Simulation summary

LAK predicts that Ge2 Ir1 Rh1 Sr1 (I-4m2, #119) (+1.5% biaxial strain in (110), no Poisson relaxation) has an electronic density of states near the Fermi level (within about 0.2 eV) of 0.255 states/eV per atom, an E_strain of 5.364 meV/atom and a half-trace of the in-plane stress tensor (compression negative) of 2.900 GPa.
optB88-vdW gives Cr1 Ir1 Ti1 Zn1 (F-43m, #216) (uniaxial [001] strain of -2%) a net magnetization of 0.73 μB per atom.
PET-OMat-S (machine-learned potential) predicts that Ca2ZnSi (Fm-3m) (remark: without LO-TO splitting) has a highest Γ-point phonon frequency of 197 1/cm.
r2SCAN meta-GGA predicts that Fe7 Ni2 Pd2 Re3 (P4mm, #99) (remark: doubtful) has a net magnetization of 1.36 μB per atom.